Simulation summary

Au₃AgHf (space group Amm2) / PBEsol (remark: doubtful: it relaxed to a cell whose proportions differ from the given one's by over 8%) / D(E) averaged from about 0.4 eV below to about 0.4 eV above EF: 0.434 states/eV per atom / alloy formation enthalpy from the I4/mmm parent compounds HfAu₄ and HfAg₄: -23.65 meV per atom